Compound	Symmetry	Case	Theory	Result	lab value
Fe3Ni	Cmmm	(010) surface, 5.8 Å film	EAM (force field)	surface energy 1.61 J/m²	-
cristobalite SiO₂(100) surface	P4₁2₁2	5.0 Å film	PW91	electron affinity 2.98 eV	SiO2 (amorphous): electron affinity = 0.9 eV (300 K, approximate)
Ti₂WSSe₅	-	sheet	GFN1-xTB (tight binding)	energy of mixing from Ti3SSe5 and W3SSe5 as such sheets 63.91 meV/atom	-
Be₂Zn₃Se₂Te₃	Cm	Te_{Se}× defect (next to 4 Be), 30-atom cell	DFT (PBE)	mean outward shift of the defect site's first shell of neighbours 0.132 Å; largest shift of a host atom 0.160 Å	-